First-principles data

Compound, Symmetry, Functional, Result
BaCo2V2O8, R-3, r²SCAN+U, mean field temperature 20 K; Curie Weiss temperature -36 K; magnon bandwidth 2.7 meV; fastest magnon speed 0.31 km/s; slowest magnon speed 0.16 km/s
CdMgBaBr₆, P3̄1c, HSE06, computed band gap 4.77 eV